DFT results

Q: What does HSE06@PBE give for LuO8Si2Ta [I-4, no. 82] (ε_biax = +1.2% in the (001) plane)?
A: The calculated smallest valence-to-conduction band gap at the same k-point is 5.421 eV.

Q: What does GGA-PBE give for Bi3LiSe6Tl2 [C2/m, no. 12] (ε_biax = -1.5% in the (010) plane)?
A: The calculated smallest valence-to-conduction band gap at the same k-point is 0.679 eV.

Q: What does PBEsol+U give for ordered Ge0.25Si0.75O2 [C2, no. 5]?
A: The calculated smallest valence-to-conduction band gap at the same k-point is 4.776 eV.

Q: What does r2SCAN+rVV10 give for YIn2Cu3O6 [C2/m] (+2.4% uniaxial strain along [001])?
A: The calculated smallest valence-to-conduction band gap at the same k-point is 1.298 eV.

Task: estimate the HSE result for ordered In1.5Ga0.5O3 [R3, no. 146] (ε_biax = -0.8% in the (0001) plane).
Answer: calculated smallest valence-to-conduction band gap at the same k-point 3.174 eV

Q: What does HSE06@PBE give for ordered Ga0.5Al0.5Sb [Pmc21, no. 26]?
A: The calculated smallest valence-to-conduction band gap at the same k-point is 0.952 eV.

Task: estimate the GGA-PBEsol result for ordered WS1.5Te0.5 [P3m1, no. 156].
Answer: calculated smallest valence-to-conduction band gap at the same k-point 1.100 eV

Q: What does GGA-PBEsol give for CsScF4 [I-4m2] (remark: doubtful)?
A: The calculated smallest valence-to-conduction band gap at the same k-point is 6.595 eV.

Task: estimate the GW (G0W0@PBE) result for barium hafnium sulfide [Pm-3m, no. 221].
Answer: calculated smallest valence-to-conduction band gap at the same k-point 1.791 eV

Q: What does GGA-PBEsol give for InN4Sc2Y [I4/mmm, no. 139]?
A: The calculated smallest valence-to-conduction band gap at the same k-point is 0.613 eV.

Q: What does HSE03 give for C4Si3Ti [P3m1, no. 156]?
A: The calculated smallest valence-to-conduction band gap at the same k-point is 1.993 eV.

Task: estimate the WC result for ordered In0.5Ga0.5AlO3 [R3, no. 146] (+3% [11-20] uniaxial strain).
Answer: calculated smallest valence-to-conduction band gap at the same k-point 2.671 eV